NaCl-type ThSb was studied in DFT (r2SCAN), where its density equals 9.07 g/cm³, its energy above competing phases equals -66 meV/atom, its cohesive energy equals 5.34 eV/atom and its states at Fermi level equals 0.74 per eV per atom.

gamma-BiB3O6 was studied in DFT (r2SCAN), where its density equals 6.17 g/cm³, its energy above competing phases equals -14 meV/atom and its cohesive energy equals 6.09 eV/atom. Experiment gives BiB3O6 (α, C2) a density of 5.033 g/cm³ (single crystal).

Ba4Ca2Al9 [R3m, No. 160] was studied in DFT (r2SCAN), where its density equals 3.47 g/cm³, its energy above competing phases equals 47 meV/atom, its cohesive energy equals 3.25 eV/atom and its states at Fermi level equals 0.51 per eV per atom.

Within DFT (r2SCAN), CuGa [P6/mmm] is found to have a density of 7.36 g/cm³, an energy above competing phases of 17 meV/atom, a cohesive energy of 3.45 eV/atom and a states at Fermi level of 0.29 per eV per atom.

Within DFT-PBE, NaW2P3 [P6_3/mmc, No. 194] (nonmagnetic calculation) is found to have a density of 7.99 g/cm³, a cohesive energy of 5.15 eV/atom and a states at Fermi level of 0.38 per eV per atom.

Within DFT (r2SCAN), LaPd2GeP [P4/mmm, No. 123] is found to have a density of 8.17 g/cm³, an energy above competing phases of 56 meV/atom, a cohesive energy of 4.87 eV/atom and a states at Fermi level of 0.39 per eV per atom.

InTaN2 [R-3m, No. 166] was studied in DFT (r2SCAN), where its density equals 9.48 g/cm³, its cohesive energy equals 5.75 eV/atom and its states at Fermi level equals 0.061 per eV per atom.

NdIrGe2 [Immm, No. 71] was studied in DFT-PBEsol, where its density equals 10.29 g/cm³ and its states at Fermi level equals 0.37 per eV per atom.

Within DFT (r2SCAN), PrRh2B2 [Fddd, No. 70] is found to have a density of 8.21 g/cm³, an energy above competing phases of -17 meV/atom and a states at Fermi level of 0.39 per eV per atom.

Within DFT (r2SCAN), LaNiIn4 [Cmcm, No. 63] is found to have a density of 7.91 g/cm³, an energy above competing phases of -26 meV/atom, a cohesive energy of 3.52 eV/atom and a states at Fermi level of 0.37 per eV per atom.

Within DFT (r2SCAN), Tm3Y2Pd2Tl [I-42m, No. 121] is found to have a density of 9.08 g/cm³, an energy above competing phases of 29 meV/atom and a states at Fermi level of 0.91 per eV per atom.

Within r2SCAN+rVV10, CaZn2As2 [P-3m1, No. 164] is found to have a density of 5.19 g/cm³, an energy above competing phases of -96 meV/atom and a cohesive energy of 3.14 eV/atom. Experiment gives CaZn2As2 (P-3m1) a density of 5.06 g/cm³ (CaAl2Si2 type, X-ray density, X-ray diffraction).